Computed values

r²SCAN+rVV10 run on SiO₂(101) surface (α-cristobalite) bearing 4.9 OH/nm² as single silanols, reaction Ga-O-H* + Hf(NMe2)4 → Ga-O-Hf(NMe2)3* + HNMe2 (next cycle's ligand exchange; following O-H* + GaMe3 → O-GaMe2* + CH4 and then O-GaMe2* + H2O → O-GaMe(OH)* + CH4 and then O-GaMe(OH)* + H2O → O-Ga(OH)2* + CH4; the grafted Ga is bonded to one O and one OH of the surface), 1.63 nm² cell (remark: other bonds change too) finished: transition-state Bader charge of the reacting O atom = -1.32 e, transition-state Bader charge of the reacting H atom = 0.58 e, transition-state Bader charge of the reacting Hf atom = 2.45 e, transition-state Bader charge of the reacting N atom = -1.25 e